am-In₂O₃, O atom (neighbours In at 2.07 Å (which has 5 O), In at 2.08 Å (5 O), In at 2.22 Å (6 O)), defect-free quenched configuration #7, spectral broadening 1 eV, measured ZnO peak used as the energy calibration standard / LAK with a full core hole on r2SCAN geometries (remark: not checked against measurements; a learned potential made the glass) / O K-edge XAS peak cross-section (1st of 2 peaks): 0.86 Mb / oxygen K-edge photoabsorption cross section at peak 2 of 2: 0.88 Mb